1. short-circuited W(110)/Pca2_1-Hf0.5Zr0.5O2(001)/W(110) heterostructure, film: ordered alloy of 8 cation planes, electrodes: bcc W strained to the film, interfaces: abrupt, single domain, P reference: cubic fluorite, added F at top interface: 1/2 per outermost cation, P direction: away from top interface: TASK on r²SCAN+rVV10 geometries (remark: not checked against measurements) electric field across the film thickness (negative when opposing the polarisation) 3.8 MV/cm